Q: What does PBEsol give for barium copper sulfide fluoride (space group P4/nmm, No. 129)?
A: The volume is 18.2 Å³ per atom.

Task: estimate the LDA result for MgVF6 (magnesium vanadium fluoride) (space group P4/mmm, No. 123) (ordered P4/mmm structure with 33% unlike-atom pairs).
Answer: DOS within ~0.4 eV of E_F 0.453 states/eV per atom, spin polarization around the Fermi energy 68.24 % and max. atomic spin moment m_s 1.049 μ_B

Q: What does sX-LDA give for CuInHf2O6 (copper indium hafnium oxide) (space group R3, No. 146)?
A: The calculated bandgap energy is 3.63 eV.

Q: What does LAK give for Sb4N6Se (space group Pnnm)?
A: The calculated bandgap energy is 0.81 eV.

Task: estimate the HSEsol result for LaOH (space group F-43m, No. 216).
Answer: calculated direct band gap 4.854 eV

Q: What does HLE16 give for K2CdSnCl6 (potassium cadmium tin chloride) (space group R3, No. 146) (fixed K2CdSnBr6 cell) (remark: doubtful)?
A: The m_e* is 0.67 m_0.

Q: What does r2SCAN give for In2O3 (space group Cmc21) (+3% biaxial strain in the (001) plane, other dimensions held)?
A: The m_e* is 0.27 m_0.
Experimentally, unstrained In2O3 (Ia-3) has an electron mass of 0.3 m_e (density-of-states).

Task: estimate the r2SCAN result for the Mn-Co-Pd-Cu compound MnCoPd2Cu8 (space group I4mm, No. 107).
Answer: ρ 9.391 g cm⁻³, average nearest-neighbor distance 2.533 Å, unit cell dimension a 3.760 Å, c-axis lattice parameter 20.89 Å and average distance from the Cu site to its 12 nearest neighbors 2.569 Å

Q: What does r2SCAN+D3(BJ) give for RuBi4Br2 (ruthenium bismuth bromide) (space group I4/m, No. 87) (under biaxial strain of +1% in the (110) plane) (remark: doubtful: the cells may differ in a second way, such as a distortion that only some of them made, so their differences needn't come from the stated change)?
A: The m_e* is 0.57 m_0.

Task: estimate the AM05 result for CaIn2GeO6 (space group R-3, No. 148).
Answer: calculated bandgap energy 2.31 eV

Task: estimate the HSE06 result for K3SeO4F (space group P-43m, No. 215).
Answer: m_e* 0.57 m_0

Task: estimate the Stillinger-Weber (force field) result for HgZnSSe (space group R3m) (-1.5% biaxial strain in the (0001) plane).
Answer: energy relative to the unstrained structure 3.553 meV/atom and half-trace of the in-plane stress tensor (compression negative) -1.570 GPa

Task: estimate the v2-sregTM result for manganese distannide (space group I4/mcm, No. 140).
Answer: magnetic moment 0.72 μ_B/atom

Q: What does r2SCAN give for NaLiSnTeO6 (space group R3)?
A: The median photon energy of the optical transitions is 10.02 eV.

Q: What does PET-OMat-S (machine-learned potential) give for anti-Ruddlesden–Popper Ca4Bi2O (under biaxial strain of +1.5% in the (100) plane)?
A: The volume is 27.6 Å³ per atom.

Q: What does r2SCAN give for Cs4BiSbO5 (space group Cm, No. 8)?
A: The median photon energy of the optical transitions is 7.720 eV.

Q: What does r2SCAN+D4 give for Mg4ZnSe5 (space group R-3m)?
A: The calculated direct band gap is 1.967 eV.

Task: estimate the PBEsol result for Zn9Te2SeC9 (space group P-62m, No. 189).
Answer: DOS within ~0.4 eV of E_F 0.330 states/eV per atom

Q: What does r2SCAN give for the Fe-Ga-Tl compound Fe6GaTl (space group P4/mmm, No. 123)?
A: The elastic stiffness coefficient c13 is 122.1 GPa, the elastic stiffness coefficient c33 is 168.9 GPa, the elastic stiffness coefficient c44 is 102.4 GPa, the max. atomic spin moment m_s is 2.752 μ_B and the Poisson's ratio ν_H in the Hill approximation is 0.341.

Task: estimate the HSE06 result for TiSiC2 (space group P-4m2, No. 115).
Answer: m_e* 0.50 m_0

Q: What does PBEsol give for Rb2LaReN4 (space group I-4)?
A: The m_e* is 0.66 m_0.

Q: What does r2SCAN+D3(BJ) give for ScTaS4 (scandium tantalum sulfide) (space group P2/m, No. 10)?
A: The volume is 21.1 Å³ per atom.

Task: estimate the LDA result for C3H5NS2 (space group P-1, No. 2).
Answer: calculated bandgap energy 2.65 eV

Task: estimate the r2SCAN result for the Pt-Ni-Cu compound Pt3Ni4Cu (space group I4/mmm, No. 139) (remark: doubtful).
Answer: volume 12.6 Å³ per atom